Calculated properties

tetragonal Sc2MoIr5B2 in P4/mbm, No. 127; r2SCAN; colour CIELAB (L*): 78; colour CIELAB (a*): -1; colour CIELAB (b*): 1; colour CIELAB (C*): 1
monoclinic Ni2PdSi2 in C2/m, No. 12; r2SCAN; colour CIELAB (L*): 77; colour CIELAB (a*): -1; colour CIELAB (b*): 7; colour CIELAB (C*): 7
LiBa3Os2O9 in P63/mmc; r2SCAN; colour CIELAB (L*): 61; colour CIELAB (a*): -12; colour CIELAB (b*): 17; colour CIELAB (C*): 20
trigonal VOSe in P3m1, No. 156; r2SCAN+rVV10; colour CIELAB (L*): 69; colour CIELAB (a*): -4; colour CIELAB (b*): 3; colour CIELAB (C*): 5
tetragonal BaPd4Ag8 in I4/mmm, No. 139; r2SCAN; colour CIELAB (L*): 77; colour CIELAB (a*): 3; colour CIELAB (b*): 4; colour CIELAB (C*): 5
MgAg3Ga7 in P3m1; r2SCAN; colour CIELAB (L*): 93; colour CIELAB (a*): -1; colour CIELAB (b*): 1; colour CIELAB (C*): 1
Ta2Nb2C3 in C2/m; r2SCAN; colour CIELAB (L*): 76; colour CIELAB (a*): 1; colour CIELAB (b*): -1; colour CIELAB (C*): 1
CaPtIn in P-62m; r2SCAN; colour CIELAB (L*): 81; colour CIELAB (a*): -2; colour CIELAB (b*): 14; colour CIELAB (C*): 15
tetragonal Co5Ge7 in I4mm, No. 107; r2SCAN; colour CIELAB (L*): 74; colour CIELAB (a*): 0.00; colour CIELAB (b*): 2; colour CIELAB (C*): 2
orthorhombic SrNiSn4 in Cmcm, No. 63; r2SCAN; colour CIELAB (L*): 85; colour CIELAB (a*): 1; colour CIELAB (b*): 2; colour CIELAB (C*): 3
tetragonal ScCu2Zn9 in I41/amd, No. 141; r2SCAN; colour CIELAB (L*): 81; colour CIELAB (a*): 3; colour CIELAB (b*): -2; colour CIELAB (C*): 4
orthorhombic Sr2ZnP in Amm2, No. 38; r2SCAN+rVV10; colour CIELAB (L*): 68; colour CIELAB (a*): -5; colour CIELAB (b*): 7; colour CIELAB (C*): 8